| Compound | Method | Remark | Result |
|---|---|---|---|
| amorphous Zn44Si30W20Sn6 oxide | r²SCAN+rVV10 | a learned potential made the glass | density 4.913 g/cm³; Young's modulus 66.1 GPa; mean coordination of the cations 4.49; mean bond length 1.865 Å; formation energy -2.22 eV/atom |
| a-Te0.37Ge0.35As0.15Sb0.13 | r²SCAN+rVV10 | a learned potential made the glass | density 5.457 g/cm³; Young's modulus 29.4 GPa; mean coordination 3.02; mean bond length 2.658 Å; formation energy 0.0727 eV/atom |
| a-HfTiZrOx (Hf:Ti:Zr = 66:29:5) | r²SCAN+rVV10 | a learned potential made the glass | density 7.753 g/cm³; Young's modulus 141 GPa; mean coordination of the cations 6.25; mean bond length 2.069 Å; formation energy -3.60 eV/atom |
| a-Zn0.78W0.17Ge0.05Ox | r²SCAN+rVV10 | a learned potential made the glass | density 5.899 g/cm³; Young's modulus 74.0 GPa; mean coordination of the cations 4.43; mean bond length 1.950 Å; formation energy -1.78 eV/atom |